Simulation summary

[PBEsol] Co2Ag3Al3 (space group P4/mmm, no. 123): magnetic moment = 0.11 μB per atom
[PBEsol] UPd2Al3 (space group P6/mmm, no. 191) (remark: not the ground state): magnetic moment = 0.36 μB per atom
[LDA] CdHfO3 (space group R-3), at 6 GPa: volume per atom = 12.1 Å^3/atom
[PET-OMat-S (machine-learned potential)] Lu2IrCrO8 (space group Cmmm, no. 65): bulk modulus B = 151 GPa
[rVV10] C6H14AgN4O12 (space group P-1, no. 2): volume per atom = 9.3 Å^3/atom
[SevenNet-0 (machine-learned potential)] WCrNi6 (space group Pmm2, no. 25), -2% uniaxial strain along [010]: total energy per atom referenced to zero strain = 3.613 meV atom⁻¹, uniaxial normal stress (compression negative) = -5.060 GPa
[CHGNet 0.3.0 (machine-learned potential)] CuAu-type InGaP2, -1.2% biaxial strain in the (001) plane: volume per atom = 22.9 Å^3/atom
[PBEsol] HfZr2N (space group Immm, no. 71), +1.5% biaxial strain in the (001) plane, other dimensions held: theoretical band-gap energy = 0.00 eV
[HSE06] Hf8FeCoZn2 (space group I4/mmm): magnetic moment = 0.13 μB per atom
[HSE06] W2V2STe7 (space group P3m1, no. 156), +1% biaxial strain in the (0001) plane: theoretical band-gap energy = 0.00 eV
[r²SCAN] Ta3CdN (space group Cmcm): crystal density = 14.23 g/cm³, average distance from each atom to its closest neighbor = 2.280 Å, a = 2.996 Å, unit-cell parameter b = 11.26 Å, lattice parameter c = 9.259 Å, mean Cd-site bond distance (CN = 8) = 2.934 Å
[r²SCAN] Hf2Zr2NbN5 (space group R-3m, no. 166), on the lattice of Hf2Ti2NbN5 (remark: doubtful): near-Fermi-level density of states (DOS, window half-width ≈ 0.2 eV) = 0.337 states/eV per atom
[r²SCAN] Ba3HfMn2O9 (space group P-3m1, no. 164) (remark: doubtful): average electron effective mass = 0.60 m0
[MACE-MPA-0 (machine-learned potential)] Ce2FeRuSi2 (space group P-4m2, no. 115): volume per atom = 19.2 Å^3/atom
[PBEsol] SrPd2Pb2 (space group P4/nmm, no. 129): min. optical phonon freq. at Γ (imag. as negative) = -34.76 cm-1
[PBEsol+SOC] Cr4Zn2CAs (space group P-3m1, no. 164): magnetic moment = 0.09 μB per atom